First-principles data

| Formula | Symmetry | Method | Main peak of electron energy loss by TDDFT [eV] |
|---|---|---|---|
| WTc₄ | I4/m, #87 | time-dependent LDA | 27.3 |
| MgAl₂O₄ spinel | Fd-3m, #227 | time-dependent r2SCAN | 24.9 |
| Li₂MgS₂ | P-3m1, #164 | time-dependent LDA | 17.4 |
| Li₆PCl₃ | P3m1, #156 | time-dependent LDA | 16.9 |
| KGdS₄ | P4/nbm, #125 | time-dependent LDA | 18.7 |